Compound & Case & Method & Remark & Result \\
\hline
a-Al2O3 (7.2 OH/nm²) & reaction O-H* + InCp → O-In* + CpH (InCp = (cyclopentadienyl)indium) at a full inhibitor layer of (dimethylamino)trimethylsilane (bound by SiMe3(NMe2) + H* → SiC3H9* + C2H7N; 2.7 per nm²), less one molecule per cell,, surface cell area 1.11 nm², p = 10 Pa & transition-state theory on r2SCAN+rVV10 & not checked against measurements; one patch of a glass that a learned potential made; the slab has a lower form; with estimated vibrations & Arrhenius Ea of the reaction from the adsorbed state at 250 °C 0.72 eV; log10 of the pre-exponential factor for the reaction from the adsorbed state in s⁻¹ at 250 °C 12.4; base-10 logarithm of the unimolecular rate constant from the adsorbed state in s⁻¹ at 250 °C 5.5; log10 kr (reverse reaction, kr in s⁻¹) at 250 °C 2.7; Arrhenius activation energy for desorption of the gaseous product at 250 °C 0.49 eV; log10(A_des / s⁻¹) for the gaseous product at 250 °C 16.3 \\
wurtzite CoO(0001) with 5.7 bridging OH per nm² (a model of cobalt's native oxide) & reaction MoO2Cl2 → MoO2Cl2* (between the inhibitors) at a full inhibitor layer of 3-hexyne (bound by hexyne + H* → C6H11*; 2.8 per nm²), less one molecule per cell,, 1.40 nm² cell & HSE06-D3(BJ)//r2SCAN+rVV10 & not checked against measurements; a lower path may exist; a surface atom is drawn up, over an unknown barrier; the reference layer relaxed to a lower form; the top may be a constrained point on the way into the layer & ΔE‡ relative to the separated reactants -0.33 eV; activation energy from the adsorbed state 1.73 eV \\
pristine Ru(0001) & tricarbonyl(trimethylenemethane)ruthenium adsorbed on a full inhibitor layer of acetone (bound by acetone → C3H5O* + ½ H2; 4.4 per nm²), supercell area of 1.57 nm² & transition-state theory on rev-vdW-DF2//r2SCAN+rVV10 & not checked against measurements; it binds more strongly between the inhibitors; rates may be too high at low temperature; with estimated vibrations & Arrhenius activation energy of molecular desorption at 250 °C 0.50 eV; log10 of the rate constant for non-dissociative desorption in s⁻¹ at 150 °C 11.6; log10 of the rate constant for non-dissociative desorption in s⁻¹ at 250 °C 12.8 \\
TiN (100), bare & reaction [C5H4N]* + Mo(CO)6 → [C5H4N]Mo(CO)5* + CO at a full inhibitor layer of pyridine (bound by pyridine → C5H4N* + ½ H2; 4.5 per nm²), supercell area of 1.78 nm² & r2SCAN+rVV10 & not checked against measurements; from a constrained structure, not a true saddle & ΔE‡ relative to the separated reactants 4.94 eV \\
bare W(110) & reaction [C4H9S]* + AlCl3 → Cl* + [C4H9S]AlCl2* at a full inhibitor layer of butanethiol (bound by BuSH → C4H9S* + ½ H2; 6.1 per nm²), less one molecule per cell,, 1.48 nm² cell, gas at 10 Pa & transition-state theory on rev-vdW-DF2//r2SCAN+rVV10 & not checked against measurements; from a constrained structure, not a true saddle; the reference layer relaxed to a lower form; the top may be a constrained point on the way into the layer; with estimated vibrations & Arrhenius Ea of the reaction from the adsorbed state at 250 °C 0.60 eV; base-10 logarithm of the unimolecular rate constant from the adsorbed state in s⁻¹ at 250 °C 6.3; log10 γ (γ = reaction probability per collision) at 250 °C -6.9 \\
amorphous MoO3 with 4.1 OH per nm² (a model of molybdenum's native oxide), carrying the product of Mo(cht)(CO)3 → Mo(cht)(CO)2* + CO & reaction Mo(cht)(CO)2* + H2 → Mo(cht)(CO)(H2)* + CO, supercell area of 1.46 nm² & rev-vdW-DF2//r2SCAN+rVV10 & not checked against measurements; from a constrained structure, not a true saddle; one patch of a glass that a learned potential made; the precursor's own reaction is doubtful & ΔE‡ relative to the separated reactants 0.62 eV \\
a-HfO2 (6.7 OH/nm²) & reaction OH* + toluidine → C7H8N* + H2O (toluidine = p-toluidine), surface cell area 1.19 nm², p = 10 Pa & transition-state theory on r2SCAN+rVV10 & this method missed its lab check on sticking probabilities; one patch of a glass that a learned potential made & lg(r_net / s⁻¹) per site, competing pathways excluded, T = 150 °C -5.9; lg(r_net / s⁻¹) per site, competing pathways excluded, T = 250 °C -2.3; lg(r_net / s⁻¹) per site, competing pathways excluded, T = 350 °C -1.5; lg(r_net / s⁻¹) per site, competing pathways excluded, T = 450 °C -1.0 \\
amorphous Ta2O5 with 4.7 OH per nm², carrying the product of O-H* + MoO2Br2 → O-MoO2Br* + HBr & reaction MoO2Br* + H2 → MoHO2* + HBr, 1.27 nm² cell, gas at 10 Pa & transition-state theory on optB88-vdW//r2SCAN+rVV10 & not checked against measurements; one patch of a glass that a learned potential made; the adsorbed and transition states count from slightly different forms of the surface; the precursor's own reaction is doubtful; the slab has a lower form & lg(r_net / s⁻¹) per site, competing pathways excluded, T = 150 °C -15.0; lg(r_net / s⁻¹) per site, competing pathways excluded, T = 250 °C -11.7; lg(r_net / s⁻¹) per site, competing pathways excluded, T = 350 °C -9.4; lg(r_net / s⁻¹) per site, competing pathways excluded, T = 450 °C -7.8 \\
clean c-TaN(100), distorted & reaction HfCp(NMe2)3 → Hf(C5H5)(NMe2)2* + NMe2* (HfCp(NMe2)3 = (cyclopentadienyl)tris(dimethylamido)hafnium), supercell area of 1.54 nm² & r2SCAN+rVV10 & not checked against measurements; a structure isn't fully relaxed; the ideal slab's distortion is peculiar to this cell & ΔE_rxn (separated reactants → adsorbed products) -4.27 eV \\
β-Si3N4(0001) with 6.0 OH and 6.0 NH per nm², carrying the product of O-H* + RuCp2 → O-Ru(C5H5)* + CpH & reaction Ru(C5H5)* + H2 → RuH(C5H5)* + H* (with that H on an atom that held the fragment), 1.50 nm² cell & optB88-vdW//r2SCAN+rVV10 & not checked against measurements; the slab has a lower form & reaction energy with the products still adsorbed and the surface annealed, referenced to the separated reactants 0.01 eV \\
Si(100)-(2×1), with one NH2 and one H on each dimer, and every NH2 on the same side of the row & reaction N-H* + Hf(MeCp)2Me(OMe) → N-Hf(MeCp)2Me* + MeOH (Hf(MeCp)2Me(OMe) = methoxo(methyl)bis(methylcyclopentadienyl)hafnium), 1.18 nm² cell, gas at 10 Pa & transition-state theory on ωB97M-V//r2SCAN+rVV10 & r2SCAN+rVV10 missed its lab check on sticking probabilities; a lower path may exist; crowded by its periodic images; with estimated vibrations & lg(r_net / s⁻¹) per site, competing pathways excluded, T = 150 °C -6.9; lg(r_net / s⁻¹) per site, competing pathways excluded, T = 250 °C -6.4; lg(r_net / s⁻¹) per site, competing pathways excluded, T = 350 °C -6.1; lg(r_net / s⁻¹) per site, competing pathways excluded, T = 450 °C -5.8 \\
a-SiO2 (4.1 OH/nm²) & reaction [C7H5O2]* + HfCl4 → Cl* + [C7H5O2]HfCl3 at a full inhibitor layer of benzoic acid (bound by PhCOOH + OH* → C7H5O2* + H2O; 3.4 per nm²), surface cell area 1.45 nm², p = 10 Pa & transition-state theory on r2SCAN+rVV10 & not checked against measurements; an unconfirmed saddle; one patch of a glass that a learned potential made; the slab has a lower form; with estimated vibrations & Arrhenius Ea of the reaction from the adsorbed state at 250 °C 1.35 eV; log10 of the pre-exponential factor for the reaction from the adsorbed state in s⁻¹ at 250 °C 13.1; base-10 logarithm of the unimolecular rate constant from the adsorbed state in s⁻¹ at 250 °C 0.1; log10 kr (reverse reaction, kr in s⁻¹) at 250 °C 5.9; log10 γ (γ = reaction probability per collision) at 250 °C -8.0 \\
pristine Cu(110) & reaction Ru(tmm)(CO)3 → Ru(CO)3* + tmm* (Ru(tmm)(CO)3 = tricarbonyl(trimethylenemethane)ruthenium) at a full inhibitor layer of (dimethylamino)trimethylsilane (bound by SiMe3(NMe2) → SiC5H14N* + ½ H2; 1.9 per nm²), supercell area of 1.08 nm² & r2SCAN+rVV10 & a surface atom is drawn up, over an unknown barrier; the inhibitors move aside, over an unknown barrier & Bader charge on the reacting Ru atom in the transition state 0.49 e \\
pristine Ir(111) & reaction Ru(EtCp)2 → Ru(EtCp)* + EtCp* (Ru(EtCp)2 = bis(ethylcyclopentadienyl)ruthenium) at a full inhibitor layer of aniline (bound by aniline → aniline*; 1.3 per nm²), supercell area of 1.59 nm² & r2SCAN+rVV10 & not checked against measurements & ΔE_rxn (separated reactants → adsorbed products) -2.11 eV \\
pristine Mo(110) & reaction CoCp2 → C10H9Co* + H* (by C-H scission; CoCp2 = bis(cyclopentadienyl)cobalt), supercell area of 1.12 nm² & RPBE//r2SCAN+rVV10 & r2SCAN+rVV10 missed its lab check on barriers; crowded by its periodic images; the adsorbed molecule has a nearly broken bond & activation energy from the adsorbed state 0.51 eV \\
NiAl (110), bare & reaction [C6H6N]* + MoO2Cl2 → Cl* + [C6H6N]MoO2Cl at a full inhibitor layer of aniline (bound by aniline → C6H6N* + ½ H2; 4.3 per nm²), surface cell area 0.92 nm², p = 10 Pa & transition-state theory on r2SCAN+rVV10 & not checked against measurements; from a constrained structure, not a true saddle; the top may be a constrained point on the way into the layer; with estimated vibrations & log10 of the pre-exponential factor for the reaction from the adsorbed state in s⁻¹ at 400 °C 11.6; base-10 logarithm of the unimolecular rate constant from the adsorbed state in s⁻¹ at 400 °C 2.0 \\